Calculated properties

Q: What does r2SCAN give for Cr3Au [Pm-3n, No. 223]?
A: The electronic density of states near the Fermi level (within about 0.2 eV) is 1.088 states/eV per atom.

Task: estimate the HSE06 result for CoAg2Cu2Al5 [Cm, No. 8].
Answer: E_form -0.1 eV atom⁻¹